Computed values

compound & system & theory & remark & OH binding energy (positive = bound) vs. the free radical, charge state +2 before and after [eV] & OH binding energy (positive = bound) vs. the free radical, charge state +1 before and after [eV] & E$_{bind}$ (> 0 for bound) with respect to free OH•, E$_{F}$ at VBM(GaN) [eV] & ΔE$_{b}$ (positive if bound) vs. free •OH, E$_{F}$ = (E$_{VBM}$ + E$_{CBM}$)/2 of GaN [eV] \\
\hline
N vacancy with added OH near the interface of Si3N4 on the polar faces of GaN & 1.4 Å inside GaN from interface 1, Si$_{3}$N$_{4}$/GaN on the (0001) Ga face & DFT-r2SCAN & one site in one model; the passivant doesn't stay bonded at the defect; includes a wider rearrangement of the stack; not checked against measurements & 5.81 & 3.31 & 5.67 & 4.48 \\